Calculations on the (111) coherent twin boundary in C (carbon) [Fd-3m, #227] (under 2% compressive biaxial strain in the plane, repeated every 35 Å) with HSE06 on r2SCAN geometries (remark: not checked against measurements) yield a computed band gap of the perfect crystal of 5.346 eV.

Calculations on a free-standing (100) film of 6 cation layers cut from polar orthorhombic (Pca21) HfO2 (polar axis c, at +3% biaxial strain, bare) with LDA on r2SCAN+rVV10 geometries (remark: not checked against measurements; it may have no barrier to the lower form; only metastable) yield a γ_surf (mean of both faces, relative to the equally strained crystal) of 1.75 J/m^2, a ΔE vs. unstrained bulk m-phase (P21/c) of 658.9 meV per cation and a size of the vacuum-level shift from one face to the other of 0.00 eV.

Calculations on a Si atom (bonded to 1 O at 1.64 Å, 1 N at 1.74 Å and 2 Si at 2.37 to 2.38 Å; 1.4 Å from the defect's centre; 1.1 Å into the amorphous Si4O5N2 from the interface) at an O vacancy (charge 0; 1.3 Å into the amorphous Si4O5N2 from the interface) in a stack of Si(001) with an overlayer of Si4O5N2 with r2SCAN ΔSCF on HSE06 geometries (remark: atoms' shifts narrowly missed their lab check; one small model of the interface; the frozen core made Si's shifts 12% too large in test molecules) yield a Si 2p core-level shift relative to the same atom in the defect-free structure of -0.63 eV.

With rev-vdW-DF2, we obtain for a 3-atom W cluster on a free monolayer of MoS2, with one top S in 16 missing (lowest form found, unreacted with the surface) (remark: the same calculation in r2SCAN+rVV10 missed its lab check; rests on an intact structure that is metastable against reacting with the surface; the flat form isn't level) a formation energy per atom with respect to bulk metal of 3.08 eV and an average binding energy per atom of the supported cluster, free-atom reference (positive = bound) of 5.65 eV.

Calculations on gaseous Nb(NtBu)(NEt2)3 (name: (tert-butylimido)tris(diethylamido)niobium (TBTDEN)) with ωB97X-D3(BJ) yield a center-to-ligand d_min(Nb–N) of 1.750 angstrom, a max. central atom-ligand distance d(Nb-N) of 2.005 angstrom, a minimum N-Nb-N angle of 107 degrees and a maximum N-Nb-N angle of 112 degrees.

Calculations on Si in place of one Co atom 0.2 Å below the Al/Co-terminated CoAl(110) surface with rev-vdW-DF2 (remark: this method missed its lab check on pure metals) yield a substitution energy of Si for Co relative to solid Si and ferromagnetic bulk Co of 0.20 eV and a solute segregation energy (zero at the corresponding site 4.1 Å deep, negative where this site is more stable) of -2.00 eV.

Calculations on the reactant complex of the gas-phase protolysis Ni(acac)2 + CH3OH → Ni(CH3O)(acac) + Hacac (triplet; Hacac: acetylacetone (enol), acac: acetylacetonate) with PBE0-D3(BJ)//ωB97X-D3(BJ) (ωB97X-V for some structures) (remark: not checked against measurements; a ground state's spin is unsure) yield a 298 K enthalpy referenced to the isolated reactants of -52.7 kJ mol⁻¹.

Calculations on the HCN/Ru(0001) adsorption system with r2SCAN+rVV10//rev-vdW-DF2 (remark: the same calculation in rev-vdW-DF2 missed its lab check) yield a chemisorption or physisorption energy (negative if bound) of -2.30 eV and a formation energy w.r.t. CH4(g) + NH3(g) + H2(g) of 1.28 eV.

With B2GP-PLYP-D3(BJ)//ωB97X-D3(BJ), we obtain for the electron-induced loss of a singly charged oxygen cation from gas-phase MoOF3 leaving neutral MoF3 and 2 free electrons (remark: not checked against measurements) a thermodynamic threshold energy at 0 K of 19.84 eV.

With scalar-relativistic LDA, we obtain for a two-atom system of uncharged F and Y in free space (lowest electronic state found, relative to the separate atoms) (remark: not checked against measurements) an interaction energy at a separation of 0.15 Å of 11513.5 eV, an interaction energy at a separation of 0.2 Å of 6761.6 eV, an interaction energy at a separation of 0.25 Å of 4267.6 eV, an interaction energy at a separation of 0.3 Å of 2797.3 eV, an interaction energy at a separation of 0.35 Å of 1901.3 eV and an interaction energy at a separation of 0.4 Å of 1339.0 eV.

Calculations on the reaction Si2H6(g) → Si2H5* + H* (dissociative adsorption) at the two atoms of one dimer (bare Si and bare Si) on clean Si0.5Ge0.5(001)-2×1, strained to the lattice of Si (−2.0%) (2.36 nm² cell) with rev-vdW-DF2//r2SCAN+rVV10 (remark: r2SCAN+rVV10 missed its lab check on barriers; one random arrangement of the alloy) yield an activation barrier from the adsorbed state of 0.23 eV, a transition-state energy relative to the separated reactants of -0.29 eV, a reverse activation barrier E_a(rev) of 1.95 eV and an overall energy barrier (largest rise from any state to a later one) of 0.23 eV.

Calculations on AlH2(EtCp) adsorbed on Al-terminated RuAl(100) with rev-vdW-DF2 (remark: this method missed its lab check) yield a chemisorption or physisorption energy (negative if bound) of -2.63 eV and a formation energy referenced to solid Al and gas-phase CH4 and H2 of 5.09 eV.